Computed values

gas-phase reaction CoCl2(PH3) → CoCl2 + PH3 by ωB97M-V//PBE0-D3(BJ) (remark: this method missed its lab check) -> Gibbs free energy of reaction at 500 K and 1 bar -2 kJ/mol, Gibbs free energy of reaction at 700 K and 1 bar -27 kJ/mol
beryllium telluride (BeTe) in F-43m, under uniaxial tension along [100], all other stress components relaxed by r²SCAN (remark: past the first instability in r2SCAN) -> strain perpendicular to both the pulling direction and [010] at 45% axial extension -3.1 %, strain perpendicular to both the pulling direction and [010] at 47.5% axial extension -3.2 %, strain perpendicular to both the pulling direction and [010] at 50% axial extension -3.2 %, strain perpendicular to both the pulling direction and [010] at 52.5% axial extension -3.7 %
non-crystalline Ga-Zn oxide of metal composition Ga:Zn = 5:1, Ga atom (bonded to 4 O; to 5 O without the defect; 2.21 Å from the defect) at an O vacancy (charge 0; the missing O was bonded to 3 Ga; nearest metals Ga at 1.5 Å, Ga at 1.6 Å, Ga at 2.2 Å, Ga at 3.1 Å and Zn at 3.5 Å) by r²SCAN (remark: such values missed their lab check; a learned potential made the glass) -> ⁷¹Ga C_Q -24.8 MHz, electric field gradient asymmetry parameter 0.52
near-interfacial N_i defect in a SiO2/Si3N4 stack, host a-SiO2, depth from interface 1: 1.7 Å, bonded neighbors: 3 Si at q = +1, 2 Si at q = -3 by r²SCAN (remark: one site in one model; shallow levels aren't counted; includes a wider rearrangement of the stack; the defect moves or rebonds away from this site; its depth differs with its charge) -> most stable defect charge state with the Fermi energy at the amorphous Si3N4 valence-band edge 0.00 e, stable charge q with the Fermi energy at the amorphous Si3N4 conduction-band edge -3 e
a-InGaZnO4 with 6.9 surface OH sites per nm², band of the Mo-O stretch of O bonded to Ga and Mo (the lower in wavenumber of 2 such; one mode per cell) at the reacting site after the step O-MoO2Cl* + H2O → O-MoO2(OH)* + HCl (earlier: MoO2Cl2 binds at O-H and loses Cl as HCl), simulation cell of 1.2 nm² by rev-vdW-DF2 (remark: such values missed their lab check in r2SCAN+rVV10; one small patch, and a learned potential made the glass; the product may have lower forms) -> harmonic wavenumber 800 1/cm
amorphous indium gallium zinc oxide with an atomic ratio of In:Ga:Zn = 1:3:2, Zn atom (bonded to 4 O and 1 H; to 4 O without the defect; 1.67 Å from the defect) at an O vacancy holding one H (charge +1; as H on metal; the missing O was bonded to 2 Ga and 2 Zn; nearest metals Zn at 1.7 Å, Ga at 1.9 Å, Ga at 2.3 Å, Zn at 2.4 Å and Ga at 3.4 Å) by LAK on r²SCAN geometries (remark: such values missed their lab check; a learned potential made the glass) -> nuclear quadrupole coupling constant C_Q of ⁶⁷Zn -15.3 MHz
isolated Ru adatom at the A step of stepped Ru(0001), the step having a square microfacet and Ni in every third edge site by transition-state theory on PBEsol (remark: the same calculation in r2SCAN+rVV10 missed its lab check on barriers; functionals disagree on its spin; the added element's arrangement is assumed) -> adatom jump rate per path on the terrace at 25 °C 0.21 s⁻¹, adatom jump rate per path on the terrace at 100 °C 95 s⁻¹, adatom jump rate per path on the terrace at 250 °C 100000 s⁻¹, adatom jump rate per path on the terrace at 400 °C 4.9e+06 s⁻¹
TS1 for Mo-O cleavage of MoO2(OH)-OMoO2OH (MoO3 cluster model) by aqueous F⁻, 4 further explicit waters, etchant at 1 mol/L, a path on which the metal first binds the new group; at this point: Mo-F forms and H transfer by B3LYP-D4/C-PCM -> Mo–O_LG distance (LG: leaving group) 1.864 Å, magnitude of the imaginary vibrational frequency 94 1/cm, length of the partially formed Mo-F bond 2.914 Å, angle θ between the incipient bond and the bond to the leaving group (LG) 73 °
amorphous indium gallium zinc oxide with an atomic ratio of In:Ga:Zn = 2:1:2, O atom (bonded to 3 In and 1 Zn; 2.77 Å from the defect) at an O vacancy (charge +2; the missing O was bonded to 2 In and 1 Zn; nearest metals In at 2.2 Å, In at 2.3 Å, Zn at 2.5 Å, Zn at 2.9 Å and Ga at 3.5 Å) by r²SCAN (remark: such values missed their lab check; a learned potential made the glass) -> C_Q(¹⁷O) -2.69 MHz, electric field gradient asymmetry parameter 0.26
hydroxylated monoclinic ZrO2(-111), with 4.5 bridging OH per nm², C atom (bonded to 3 F and C) of intact adsorbed CF3COOH, coverage 0.75 per nm² by r²SCAN ΔSCF on r²SCAN+rVV10 geometries (remark: not checked against measurements; at best metastable, as a reacted form is lower; a bond of the surface opens) -> ΔBE(C 1s) vs. C bonded to 3 F and C in CF3COOH(g) -2.35 eV, C 1s chemical shift in the initial-state approximation, referenced to carbon bonded to 3 F and one C in the free CF3COOH molecule -0.92 eV, C 1s final-state shift vs. C with 3 F and one C as nearest neighbors in CF3COOH vapor -1.43 eV
bixbyite In2O3 in Ia-3, Mo on In's site next to interstitial O, charge 0, spin 1/2, on the In site with 6 O at a mean 2.19 Å, about C1 symmetry, nucleus: In with 7 O at 2.14 to 2.30 Å, 3.52 Å from the atom with the most spin by HSE06 (remark: the isotropic part lacks core polarization) -> smallest-magnitude principal value of the ¹¹⁵In hyperfine tensor 100 MHz, principal ¹¹⁵In hyperfine coupling constant of intermediate magnitude 100 MHz, A(¹¹⁵In) principal value (largest in magnitude) 107 MHz
amorphous Al2SiO5, one Ne atom, at one cell's lowest site, centred 2.95 Å from the nearest atom of the undisturbed glass, closest contact Ne to O 2.98 Å, at rest by r²SCAN+rVV10 (remark: a learned potential made the glass; bonds of the glass change) -> neon partial charge from Bader analysis -0.02 e, largest single-atom displacement of the glass network 0.46 Å, distortion energy of the glass matrix 0.02 eV
uncovered (111) face of iridium, band of the antisymmetric C-H stretch of CH2 bonded to C and Zn (mixed with the antisymmetric C-H stretch of CH3 bonded to C; one mode per cell) at the reacting site after the step ZnEt2 → ZnEt* + Et*, simulation cell of 1.0 nm² by PBEsol (remark: not checked against measurements; the product may have lower forms) -> IR intensity per cell with the field normal to the surface 0.0 km/mol
gas-phase reaction TaH(CH3O)4 + H2 → TaH2(CH3O)3 + CH3OH by ωB97M-V//ωB97X-D3(BJ) -> Eckart tunnelling correction κ for the highest-energy TS at 100 °C 1, Eckart tunnelling correction κ for the highest-energy TS at 200 °C 1, Eckart tunnelling correction κ for the highest-energy TS at 300 °C 1, Eckart tunnelling correction κ for the highest-energy TS at 400 °C 1
dimerized Si(100) (2×1) with a single F chemisorbed on every dimer atom, one impact of a neutral 25 eV Kr atom, θ = 0°, impact point 0.1 Å from the uppermost Si atom, impact parameter 0.59 Å to an F at +1.5 Å and 0.10 Å to an Si at 0 Å relative to the top, T_s = 0 K, depth positive below the highest host atom, negative above by r²SCAN molecular dynamics (remark: one trajectory, not a mean) -> E_kin,proj(t = 1.3 fs) 25.01 eV, E_kin,proj(t = 9.8 fs) 24.87 eV, E_kin,proj(t = 18.5 fs) 23.35 eV, E_kin,proj(t = 27.9 fs) 16.30 eV, E_kin,proj(t = 40.4 fs) 10.24 eV, E_kin,proj(t = 54.2 fs) 8.36 eV
non-crystalline Ga-Zn oxide of metal composition Ga:Zn = 1:5, O atom (bonded to 1 Ga and 3 Zn; 2.87 Å from the defect) at interstitial H (charge -1; as H on metal; nearest metals Zn at 1.7 Å, Zn at 1.7 Å, Ga at 2.9 Å, Zn at 3.2 Å and Zn at 3.2 Å) by r²SCAN (remark: such values missed their lab check; a learned potential made the glass; usually not the lowest form at this charge) -> C_Q(¹⁷O) 1.56 MHz, electric field gradient asymmetry parameter 0.81
AlAs (F-43m) with 6.25% of the As atoms replaced by S (1.4×10²¹ cm⁻³), periodic neutral impurities, r2SCAN lattice of the undoped host, spin-orbit coupling neglected by LAK on r²SCAN geometries (remark: not checked against measurements) -> Fermi level relative to the conduction band minimum of the undoped host at the same electron concentration with a jellium background 0.446 eV
β-Si3N4(0001) with 6.0 OH and 6.0 NH per nm², band of the bend of OH bonded to Si (mixed with the antisymmetric Si-N stretch of NH bonded to two Si; Si-O stretch of OH bonded to Si; 9 modes per cell), 1.5 nm² cell by PBEsol (remark: not checked against measurements) -> IR intensity per cell with the field normal to the surface 220 km/mol
CH3O adsorbed on Cl-precovered Mo(110) with 5.3 Cl atoms per nm², A = 1.12 nm² by rev-vdW-DF2 -> total net Bader charge summed over the adsorbate atoms -0.57 e, adsorbate-induced work function change -0.39 eV, largest harmonic frequency of the adsorbed species 3028 1/cm
hexagonal boron nitride, Al(B)–B(N) complex, at the measured lattice, charge +3, spin 1/2, about Cs symmetry, nucleus: B with 3 N at 1.43 to 1.55 Å, 2.47 Å from the atom with the most spin by HSE06 (remark: in a test radical the isotropic part was over 25% off the all-electron value) -> ¹¹B isotropic HFCC 12.9 MHz, A_dip(¹¹B) (A∥ = A_iso + 2A_dip) -1.00 MHz
amorphous indium gallium zinc oxide with an atomic ratio of In:Ga:Zn = 4:1:1, In atom (neighbours O at 2.07, 2.11, 2.18 and 2.21 Å; H at 1.98 Å; nearest metal In at 3.26 Å; 1.98 Å from the defect) at an O vacancy holding one H (charge -1; as H on metal; the missing O was bonded to 4 In; nearest metals In at 1.8 Å, In at 2.1 Å, In at 2.5 Å, In at 2.5 Å and Ga at 3.4 Å) by HSE06 on r²SCAN geometries (remark: such values missed their lab check, which had only other elements; a learned potential made the glass; it may ionize in a larger cell; metals trap two of the electrons, and in HSE06 such forms are almost never as stable as charge +1) -> ¹¹⁵In nuclear quadrupole coupling constant (C_Q) -282 MHz, electric field gradient asymmetry parameter 0.74
InAl7N8 in Cm, Ba on In's site, an ordered alloy by r²SCAN with HSE06 band edges (remark: this method missed its lab check) -> upper limit of the stable charge-state range 1 e, lowest stable defect charge state -1 e
bare Si0.5Ge0.5(100), with buckled dimers (p(2×2)), etch step (*Ge)2(*SiF)GeF → the surface without it + GeF2(g) (GeF2 leaving, with its neighbour's F; once the site has reacted with 1 F2), 1.22 nm² cell by RPBE//r²SCAN+rVV10 (remark: not checked against measurements; for the first to leave a perfect terrace; it's only for a move to another site; one random arrangement of the alloy; other bonds change too) -> energy change to the adsorbed products prior to desorption 3.05 eV
ordered Mg0.75Cd0.25Te in P-43m, C(Mg) defect, ordered alloy by HSE06 (remark: spin-orbit coupling matters here, and is left out; the host's gap may be too narrow) -> ε(-1/-2) − E_v 2.36 eV, E_c − ε(-1/-2) 0.40 eV